Crystal; Case; Theory; Remark; Result
non-crystalline Zr2Al2O7; reaction Al-O + NH3 → Al-NH2 + H-O of one molecule with one Al-O bond, at one 1.79 Å bond picked for a low product, with the attacked Al bonded to 4 O, and the leaving O to 2 Al and 1 Zr at angles of 112° and 135° to the bond; r2SCAN+rVV10; "barely checked against measurements; a learned potential made the glass; other bonds change too; probably about 0.2 eV too low, to judge by coupled cluster on molecules; the search is unsure in glasses with a metal; the attacked bond doesn't fully break"; reaction barrier measured from the free molecule and the empty glass 1.93 eV
amorphous InGaZnO4 with 6.9 OH per 100 Å² of surface; "reaction [C4H9S]* + Ru(EtCp)2 → EtCp* + [C4H9S]Ru(EtCp) (Ru(EtCp)2 = bis(ethylcyclopentadienyl)ruthenium) at a full inhibitor layer of butanethiol (bound by BuSH + OH* → C4H9S* + H2O; 5.2 per nm²), less one molecule per cell,, 1.16 nm² cell"; HSE06-D3(BJ)//r2SCAN+rVV10; "not checked against measurements; a lower path may exist; from a constrained structure, not a true saddle; one patch of a glass that a learned potential made; the slab has a lower form"; "apparent activation energy relative to the separated reactants 4.37 eV; E_a from the adsorbed state 5.11 eV"
amorphous SiO2 with 4.1 OH per nm²; "reaction [C2H2N3]* + MoO2Cl2 → Cl* + [C2H2N3]MoO2Cl at a full inhibitor layer of 1,2,4-triazole (bound by triazole + OH* → C2H2N3* + H2O; 3.4 per nm²), 1.45 nm² cell"; optB88-vdW//r2SCAN+rVV10; "not checked against measurements; from a constrained structure, not a true saddle; one patch of a glass that a learned potential made; the slab has a lower form"; "apparent activation energy relative to the separated reactants 0.58 eV; E_a from the adsorbed state 1.68 eV"
bare Ru(0001); "reaction Ru(tmm)(CO)3 → Ru(tmm)(CO)2* + CO* (Ru(tmm)(CO)3 = tricarbonyl(trimethylenemethane)ruthenium) at a full inhibitor layer of C6H6 (bound by C6H6 → C6H6*; 2.5 per nm²), 1.57 nm² cell"; optB88-vdW//r2SCAN+rVV10; "not checked against measurements; includes a rearrangement of the surface; the inhibitors move aside, over an unknown barrier; the top may be a constrained point on the way into the layer"; "apparent activation energy relative to the separated reactants 0.70 eV; transition-state destabilization by the inhibitor (positive if raised), inhibited minus uninhibited surface at their respective best sites 3.85 eV"
amorphous HfO2 with 6.7 OH per 100 Å² of surface; reaction Hf(MeCp)2Me2 → Hf(MeCp)2Me* + Me* (Hf(MeCp)2Me2 = dimethylbis(methylcyclopentadienyl)hafnium), 1.19 nm² cell; rev-vdW-DF2//r2SCAN+rVV10; "r2SCAN+rVV10 missed its lab check on barriers; a lower path may exist; one patch of a glass that a learned potential made; other bonds change too"; apparent activation energy relative to the separated reactants 0.36 eV
monoclinic ZrO2(-111), hydroxylated (4.5 bridging OH per nm²); reaction O-H* + MoO2Cl2 → O-MoOCl2(OH)*, 1.33 nm² cell; rev-vdW-DF2//r2SCAN+rVV10; r2SCAN+rVV10 missed its lab check on barriers; apparent activation energy relative to the separated reactants -1.12 eV
clean (111) facet of Cu; "reaction HfCl4 → HfCl3* + Cl* at a full inhibitor layer of 1,2,4-triazole (bound by triazole → C2H2N3* + ½ H2; 5.4 per nm²), less one molecule per cell,, 1.48 nm² cell"; r2SCAN+rVV10; "not checked against measurements; the inhibitors move aside, over an unknown barrier"; "apparent activation energy relative to the separated reactants -1.69 eV; E_a from the adsorbed state 0.23 eV; transition-state destabilization by the inhibitor (positive if raised), inhibited minus uninhibited surface at their respective best sites -0.58 eV; reaction energy from the separated reactants to the adsorbed products -1.76 eV"
clean (110) facet of W; "reaction SiH3(NSi2H6) → SiH2(NSi2H6)* + H* at a full inhibitor layer of (dimethylamino)trimethylsilane (bound by SiMe3(NMe2) → SiC5H14N* + ½ H2; 2.0 per nm²), less one molecule per cell,, 1.48 nm² cell"; r2SCAN+rVV10; not checked against measurements; "apparent activation energy relative to the separated reactants -6.79 eV; E_a from the adsorbed state 0.08 eV; transition-state destabilization by the inhibitor (positive if raised), inhibited minus uninhibited surface at their respective best sites 0.13 eV; reaction energy from the separated reactants to the adsorbed products -7.21 eV"
clean (100) surface of TiN; "reaction RuCp2 → C10H9Ru* + H* (by C-H scission, on the surface's metal atoms; RuCp2 = bis(cyclopentadienyl)ruthenium) at a full inhibitor layer of pyridine (bound by pyridine → C5H4N* + ½ H2; 4.5 per nm²), 1.78 nm² cell"; r2SCAN+rVV10; "not checked against measurements; from a constrained structure, not a true saddle; other bonds change too"; "apparent activation energy relative to the separated reactants 4.13 eV; E_a from the adsorbed state 4.76 eV; transition-state destabilization by the inhibitor (positive if raised), inhibited minus uninhibited surface at their respective best sites 3.39 eV"
amorphous hydrogenated silicon with 10 at.% hydrogen content (simulated as H12Si108); reaction Si-Si + HF → Si-F + H-Si of one molecule with one Si-Si bond, at one 2.37 Å bond picked as typical, with the attacked Si bonded to 4 Si, and the leaving Si to 4 Si at angles of 90°, 96° and 116° to the bond; rev-vdW-DF2 on r2SCAN+rVV10 geometries; "barely checked against measurements; a learned potential made the glass; some cells of the glass have a lower form; probably about 0.2 eV too low, to judge by coupled cluster on molecules; the highest of 2 saddles"; reaction barrier measured from the free molecule and the empty glass 1.17 eV
phosphorus-doped oxide (PSG) with 1 P per 8 Si (Si32P4O74 cell); reaction Si-O + HCl → Si-Cl + H-O of one molecule with one Si-O bond, lowest found in a search over such bonds; r2SCAN on r2SCAN+rVV10 geometries; "barely checked against measurements; the glass is a bond-switching model; probably about 0.2 eV too low, to judge by coupled cluster on molecules"; reaction barrier measured from the free molecule and the empty glass 0.85 eV
a-Si3N4 with 4.3 NH2/nm² and 4.3 NH/nm²; "reaction [C2H3O2]* + Mo(NtBu)2(NMe2)2 → NMe2* + [C2H3O2]Mo(NtBu)2(NMe2) (Mo(NtBu)2(NMe2)2 = bis(tert-butylimido)bis(dimethylamido)molybdenum) at a full inhibitor layer of acetic acid (bound by AcOH + NH2* → C2H3O2* + NH3; 4.3 per nm²), 1.16 nm² cell"; optB88-vdW//r2SCAN+rVV10; "not checked against measurements; an unconfirmed saddle; its edge-sharing tetrahedra may be unusually reactive; one patch of a glass that a learned potential made; other bonds change too; the slab has a lower form"; apparent activation energy relative to the separated reactants 1.07 eV
amorphous TiO2 with 4.1 OH per nm²; "reaction O-[C5H13O2Si]* + MoO2Cl2 → O-MoOCl2(O[C5H13O2Si])* at a full inhibitor layer of trimethoxy(propyl)silane (bound by Si(nPr)(OMe)3 + H* → SiC5H13O2* + CH4O; 2.0 per nm²), less one molecule per cell,, 1.46 nm² cell"; HSE06-D3(BJ)//r2SCAN+rVV10; "not checked against measurements; from a constrained structure, not a true saddle; one patch of a glass that a learned potential made"; "apparent activation energy relative to the separated reactants -0.28 eV; E_a from the adsorbed state 1.19 eV"
amorphous Si40O40N18C10H14 cell representing SiOCN with 11 at.% H; reaction Si-O + NH3 → Si-NH2 + H-O of one molecule with one Si-O bond, lowest found in a search over such bonds; r2SCAN+rVV10; "barely checked against measurements; the glass is a bond-switching model; probably about 0.2 eV too low, to judge by coupled cluster on molecules"; reaction barrier measured from the free molecule and the empty glass 0.25 eV
amorphous Ta2O5 with 4.7 OH per 100 Å² of surface; "reaction O-H* + MoCl5 → O-MoCl4* + HCl at a full inhibitor layer of aniline (bound by aniline + OH* → C6H6N* + H2O; 3.9 per nm²), less one molecule per cell,, 1.27 nm² cell"; optB88-vdW//r2SCAN+rVV10; "not checked against measurements; one patch of a glass that a learned potential made; the slab has a lower form"; "apparent activation energy relative to the separated reactants -0.26 eV; transition-state destabilization by the inhibitor (positive if raised), inhibited minus uninhibited surface at their respective best sites 1.85 eV; reaction energy from the separated reactants to the adsorbed products -0.69 eV; overall reaction energy, separated reactants to separated products -0.40 eV"
amorphous SiO2 network averaging 1/6 OH group per Si atom (model stoichiometry Si36O75H6); reaction Si-O + H2 → Si-H + H-O of one molecule with one Si-O bond, lowest found in a search over such bonds; r2SCAN+rVV10; "barely checked against measurements; the glass is a bond-switching model; probably about 0.2 eV too low, to judge by coupled cluster on molecules"; reaction barrier measured from the free molecule and the empty glass 2.05 eV
amorphous organosilica (SiCOH) with a quarter of its siloxane linkages replaced by Si-CH2-Si (represented by Si32C16O48H32); reaction Si-C + H2O → Si-OH + H-C of one molecule with one Si-C bond, lowest found in a search over such bonds; PBE0-D3(BJ) on r2SCAN+rVV10 geometries; "barely checked against measurements; the glass is a bond-switching model; probably about 0.2 eV too low, to judge by coupled cluster on molecules"; reaction barrier measured from the free molecule and the empty glass 1.59 eV
Si36F8O68 model of FSG (SiOF) containing 7 atom % F; reaction Si-F + NH3 → Si-NH2 + HF of one molecule with one Si-F bond, at one 1.58 Å bond picked as typical, with the attacked Si bonded to F at 1.58, O at 1.60, O at 1.62 and O at 1.62 Å, and the leaving F to 1 Si; r2SCAN on r2SCAN+rVV10 geometries; "barely checked against measurements; the glass is a bond-switching model; probably about 0.2 eV too low, to judge by coupled cluster on molecules"; "reaction barrier measured from the free molecule and the empty glass 1.10 eV; E_act with respect to the molecule's most favorable state next to the bond 1.34 eV"
Cu2O(100) with a bridging OH density of 5.6 nm⁻², as a model of the native oxide on Cu; "reaction [C2H5O]* + Ru(tmm)(CO)3 → [C2H5O]Ru(tmm)(CO)2* + CO (Ru(tmm)(CO)3 = tricarbonyl(trimethylenemethane)ruthenium) at a full inhibitor layer of ethanol (bound by EtOH + OH* → C2H5O* + H2O; 5.6 per nm²), 1.43 nm² cell"; HSE06-D3(BJ)//r2SCAN+rVV10; "not checked against measurements; from a constrained structure, not a true saddle"; "apparent activation energy relative to the separated reactants 4.05 eV; E_a from the adsorbed state 4.48 eV"
hydroxylated α-Al2O3(0001) surface (15.3 bridging OH nm⁻²); reaction O-H* + Ir(acac)3 → O-Ir(acac)2* + Hacac (first ligand exchange), 1.37 nm² cell; r2SCAN+rVV10; "this method missed its lab check on barriers; a higher saddle may lie on the way; a structure isn't fully relaxed; crowded by its periodic images"; TS energy vs. separated reactants 0.34 eV
carbon-doped oxide (SiCOH) with two CH3 for every three Si (amorphous Si27C18O45H54 model); reaction Si-CH3 + H2 → Si-H + CH4 of one molecule with one Si-CH3 bond, at one 1.83 Å bond picked as typical, with the attacked Si bonded to 3 O and 1 C, and the leaving C to 3 H and 1 Si at angles of 109°, 110° and 113° to the bond; rev-vdW-DF2 on r2SCAN+rVV10 geometries; "barely checked against measurements; the glass is a bond-switching model; other bonds change too; probably about 0.2 eV too low, to judge by coupled cluster on molecules"; "reaction barrier measured from the free molecule and the empty glass 2.98 eV; E_act with respect to the molecule's most favorable state next to the bond 3.10 eV"
borosilicate glass (Si30B8O72 model, Si:B = 15:4); reaction B-O + H2O → B-OH + H-O of one molecule with one B-O bond, at one 1.37 Å bond picked for a low product, with the attacked B bonded to 3 O, and the leaving O to 2 B at an angle of 130° to the bond; r2SCAN+rVV10; "barely checked against measurements; the glass is a bond-switching model; probably about 0.2 eV too low, to judge by coupled cluster on molecules"; "reaction barrier measured from the free molecule and the empty glass 0.45 eV; E_act with respect to the molecule's most favorable state next to the bond 0.93 eV"
clean (110) facet of Mo; "reaction Mo(NMe2)4 → Mo(NMe2)3* + NMe2* (Mo(NMe2)4 = tetrakis(dimethylamido)molybdenum) at a full inhibitor layer of bis(dimethylamino)dimethylsilane (bound by SiMe2(NMe2)2 → SiC6H17N2* + ½ H2; 2.0 per nm²), less one molecule per cell,, 1.54 nm² cell"; optB88-vdW//r2SCAN+rVV10; "not checked against measurements; from a constrained structure, not a true saddle; the inhibitors move aside, over an unknown barrier"; "apparent activation energy relative to the separated reactants -1.42 eV; E_a from the adsorbed state 0.23 eV; transition-state destabilization by the inhibitor (positive if raised), inhibited minus uninhibited surface at their respective best sites 2.41 eV"
non-crystalline LaAlO3; reaction La-O + H2O → La-OH + H-O of one molecule with one La-O bond, lowest found in a search over such bonds; r2SCAN+rVV10; "barely checked against measurements; a learned potential made the glass; probably about 0.2 eV too low, to judge by coupled cluster on molecules; the search is unsure in glasses with a metal; the molecule may have easier ways to react; the attacked bond doesn't fully break"; reaction barrier measured from the free molecule and the empty glass -0.88 eV